Calculated properties

AlB2N3 (space group P63mc, no. 186) was studied in HSE06@PBE, where its calculated bandgap equals 5.15 eV.
Within revPBE, CdCo2O3 (space group P3m1, no. 156) (remark: not the ground state) is found to have a calculated bandgap of 0.00 eV.